TASK on r2SCAN geometries run on zinc-doped P6₃mc GaN with 2.08% substitution on the gallium sublattice (9.2×10²⁰ dopant atoms/cm³), periodic array of neutral dopants, at the undoped r2SCAN lattice, no spin-orbit coupling (remark: not checked against measurements) finished: depth of the Fermi level below the VBM (pristine host, same hole density, compensating jellium) = 0.136 eV
RPBE//rev-vdW-DF2 run on dissociation of adsorbed SiH₃F into adsorbed SiH₃ and F on Ir(111) (remark: it probably has a faster way to split; only an estimate, as no saddle converged; a reactant or product has no intact minimum) finished: apparent activation energy relative to the gas-phase reactant = 0.67 eV
HSE06 run on an In dangling bond (backed by two P and one O) near the interface of Al2O3 on In-terminated InP(001), 0.3 Å into the InP from interface 2, the lower cation-terminated (001) face of InP against Al2O3 (remark: one site in one model; one charge is only metastable; the defect moves or rebonds away from this site; this method failed its lab check on Si and SiC; includes rebonding) finished: vertical charge transition level above the InP VBM (charge 0 → +1) = 0.90 eV, mass-weighted atomic displacement on charge capture or emission, ΔQ (+1/0) = 9.2 amu^½ Å
HSE06 run on zinc-blende InP (F-43m), vacancy of P, charge 0, spin 1/2, about D2d symmetry, nucleus: P with 4 In at 2.55 to 2.57 Å, 2.57 Å from the atom with the most spin, mean of 8 alike (remark: this charge is never the stable one; a mean over unlike nuclei or directions) finished: Voronoi spin population of the atom = 0.040 electrons, l = 0 projected spin population in the atom's PAW sphere = 0.004 electrons, atomic p spin population ρp (PAW sphere) = 0.019 electrons
HSE06 run on hexagonal GaN, Fᵢ–Hᵢ center, in its lowest form at each charge (remark: not checked against measurements) finished: ΔE^f (q = 0, hydrostatic, ΔV/V0 = -1.5%) = 239 meV, ΔE^f (q = 0, hydrostatic, ΔV/V0 = +1.5%) = -232 meV, change in defect formation energy at -2% biaxial strain in the (001) plane for charge state 0 = 228 meV, change in defect formation energy at +2% biaxial strain in the (001) plane for charge state 0 = -228 meV, change in defect formation energy at -1% strain under uniaxial stress along [100] for charge state 0, most favorable orientation = 38 meV, change in defect formation energy at +1% strain under uniaxial stress along [100] for charge state 0, most favorable orientation = -42 meV
PBE0-D3(BJ)//ωB97X-D3(BJ) run on gaseous AlH3(PMe3), name: trihydrido(trimethylphosphine)aluminium (remark: not checked against measurements) finished: IE_v = 9.31 eV, adiabatic IE to a weakly bound cationic complex of fragments = 7.62 eV
r2SCAN+rVV10 run on Si(100)-(2×1):H with one H per dimer atom, reaction Si-H* + MoO2Br2 → Si-Br* + MoHO2Br, 1.18 nm² cell (remark: this method missed its lab check on barriers) finished: activation energy from the adsorbed state = 1.03 eV, ETS relative to the separated reactants = 0.57 eV
rev-vdW-DF2 run on decomposition of surface-bound RuO₄ to surface-bound RuO₃ and O on Ru(0001) with 11.8 coadsorbed H atoms per nm², 1.02 nm² cell (remark: this method missed its lab check on clean surfaces' barriers; it may split as it lands) finished: activation energy from the adsorbed reactant = 0.23 eV
PBEsol run on wurtzite Al0.67Sc0.33N with Mg on 4.17% of the cation sites and Ti on 4.17% of the cation sites, stress-free, one quasi-random Al28Sc16Ti2Mg2N48 cell finished: ε11^S (static, ⊥ c) = 10.33, c-axis static dielectric constant, strain-clamped = 15.02
r2SCAN+rVV10 run on SrTiO₃ perovskite (1 Ti_Sr + 1 Sr vacancy per 4 f.u.), lowest arrangement found, stress-free, space group P1, pseudocubic axes a ≤ b ≤ c (remark: not checked against measurements; from finite fields, so perhaps 2-3% low) finished: a-axis high-frequency permittivity ε∞ = 4.95, ε∞ along b = 4.90, high-frequency dielectric constant along c = 4.59
r2SCAN+rVV10//rev-vdW-DF2 run on the reaction Mo((CH3)3CN)2(N(CH3)2)* → Mo((CH3)3CN)(N(CH3)2)* + (CH3)3CN* on Si-terminated hexagonal MoSi2(10-11) (remark: the same calculation in rev-vdW-DF2 missed its lab check) finished: activation energy from the adsorbed reactant = 0.51 eV
r2SCAN run on Ga-Zn-O in the amorphous phase (Ga:Zn at. ratio 5:1), Ga atom (neighbours O at 1.88, 1.89, 1.89 and 1.90 Å; nearest metal Ga at 2.96 Å; 2.02 Å from the defect) at an O vacancy holding one H (charge 0; as H on metal; the missing O was bonded to 3 Ga; nearest metals Ga at 1.7 Å, Ga at 1.8 Å, Ga at 2.0 Å, Ga at 3.2 Å and Ga at 3.5 Å) (remark: not checked against measurements; a learned potential made the glass; this method's Ga and In couplings were 30 to 70% too small in two measured radicals; the isotropic part lacks core polarization; this form is never the stable one in HSE06) finished: isotropic component of the ⁶⁹Ga hyperfine coupling tensor = 559 MHz, ⁶⁹Ga principal HFCC (smallest in magnitude) = 540 MHz, ⁶⁹Ga hyperfine coupling Ayy (intermediate-magnitude principal value) = 542 MHz, ⁶⁹Ga hyperfine coupling Azz (largest-magnitude principal value) = 597 MHz
HISS run on N-for-O substitution in amorphous In-Zn oxide with 2 In to every 1 Zn, at an O site originally bonded to In at 2.05 Å, In at 2.10 Å, In at 2.20 Å, In at 2.34 Å (remark: a learned potential made the glass; not checked against measurements, and a related check on crystals missed; a single hole may be bound too weakly; one site in one model) finished: U_eff = -0.05 eV
r2SCAN-D4//ωB97X-D3(BJ) run on unimolecular decomposition of BCl₂(AsH₃)(g) to BCl(AsH₃)(g) and Cl(g) (remark: not checked against measurements; a ligand is only loosely held, with no true bond) finished: 0 K bond dissociation energy = 4.28 eV
B3LYP-D4/C-PCM run on oxidative reaction of CH3C(O)OOH with the Si–Si linkage of the silicon model cluster Si(OH)₃–SiH₃ in aqueous medium, 3 further explicit waters, etchant at 1 mol/L, multistep oxidation (remark: this method missed its lab check) finished: free-energy increase ΔG at 25 °C between the two states identified by ωB97M-V as setting the barrier = 77.4 kJ/mol
LDA run on Zr-substituted anatase TiO₂ (3 Zr on Ti sites per 8 formula units), one quasi-random cell, stress-free, space group P2, the ideal anatase cell's axes a ≤ b, single domain at 0 K and fixed strain (remark: the same calculation in r2SCAN+rVV10 missed its lab check) finished: average static dielectric constant = 66.3, total (electronic + ionic) dielectric constant along a = 88.4, static permittivity in the b direction = 88.4, static dielectric constant along c = 22.3
DD-RSH-CAM run on Al7BN8 (Cm), In on Al's site, an ordered alloy, on the 4b site with 4 N neighbours at a mean 1.90 Å finished: triple donor level (2+/3+) above Ev = 0.75 eV, triple donor level (2+/3+) below Ec = 5.17 eV, transition level (0/2+) above Ev = 1.00 eV, transition level (0/2+) below Ec = 4.91 eV
PBEsol run on AlN (wurtzite), Si content 6.25% of cation sites, compensating cation vacancies 2.08% of cation sites, stress-free, one quasi-random Al44Si3N48 cell (remark: the same calculation in HSE06 missed its lab check) finished: theoretical Eg (counting any defect levels) = 2.60 eV
rev-vdW-DF2 run on surface reaction SiH₂Br₂(ads) → SiHBr₂(ads) + H(ads) on C49-TiSi₂(021) with Si termination (lattice parameters a < c < b) (remark: not checked against measurements) finished: ΔE of reaction with adsorbates at infinite separation = -1.05 eV
LDA run on wurtzite AlN alloyed with Ca and Ge at 8.33% and 8.33% of the cation sites, respectively, stress-free, one quasi-random Al40Ca4Ge4N48 cell finished: open-circuit longitudinal sound velocity along the c axis = 9.89 km s⁻¹
B3LYP-D4/C-PCM with no outer waters run on aqueous [TiO(C2H3O2)(OH)3(H2O)]²⁻, distorted octahedral, singlet, ligand bound by 1 carboxyl O; ligand, in any protonation state: acetate finished: highest vibrational wavenumber in the harmonic approximation = 3818 cm⁻¹
r2SCAN-D4/SMD//B3LYP-D4 run on aqueous cleavage of the Ga-O bond of Ga(OH)2(H2O)-OSn(OH)3 (a cluster model of an oxide of In, Ga, Zn or Sn, such as IGZO or ITO) by H2O2 (keeping its O-O bond), 3 further explicit waters, etchant at 1 mol/L, a path on which the metal first binds the new group (remark: this method missed its lab check; the change with temperature is unreliable; the metal has fewer neighbors than in many solids, so may react far more easily than its film; the metal may hold too few waters; ωB97M-V's barriers on metals are below measured ones; forms with a further bridge, which can be much lower, were left out) finished: log10 of the Eyring rate constant per bond (s⁻¹) at 80 °C and 1 M etchant = 3.9
HSE06 on r2SCAN+rVV10 geometries run on 0°-aligned MoS₂/MoS₂ bilayer (bottom layer AbA, top layer BcB), under a vertical pressure of 2 GPa, sites lettered from the bottom, anions in capitals (remark: not checked against measurements) finished: energy difference between the two topmost valence bands at K = 86 meV, change in average atomic-site electrostatic potential from the bottom layer to the top layer = -75.7 mV
HSE06 on r2SCAN geometries run on cubic In₂O₃ (space group Ia-3) in which W replaces 3.12% of the In atoms (9.5×10²⁰ cm⁻³), periodic array of neutral dopants, site beside 6 O, at the undoped r2SCAN lattice, site symmetry 2, no spin-orbit coupling (remark: not checked against measurements; another form is close in energy, and other methods may prefer it) finished: ratio of doped to pristine band group velocity at the Fermi level, with supercell folding corrected for = 0.99, spectral weight of the unfolded band at the Fermi surface = 98 %, fraction of the band's weight on tungsten at the Fermi surface = 0.9 %, site-projected band weight at the Fermi surface (replaced atom, before doping) = 1.6 %